| crystal | symmetry | case | method | average DOS within approximately ±0.4 eV of the Fermi level [states/eV per atom] |
|---|---|---|---|---|
| Cs2WClBr5 | I4mm | neutral W-on-Br antisite (site 1 of 2), 36-atom cell | r2SCAN | 0.658 |